Within HSEsol, the (110) surface of La3Ag4Sn2Ge2 (C2/m) (12.9 Å film) is found to have a work function φ of 3.61 eV.

The (010) surface of Y4AlCl5 (C2/m) (7.5 Å film) was studied in HISS, where its computed band gap equals 0.36 eV.

The (11-20) surface of RuIr2Si2 (P-3m1) (11.9 Å film) was studied in OFR2 (remark: doubtful: it includes the strain energy of another functional's geometry), where its specific surface energy equals 2.31 J m-2.

Ti2CAs (R-3m) was studied in HSE06, where its computed band gap equals 0.00 eV.